{"compound": "Hf2S3Se", "space_group": "P3m1", "system": "As substituting for S (site 1 of 3), 1 in 12", "method": "HSE06+D3(BJ)", "calculated occupied-unoccupied gap [eV]": 0.000}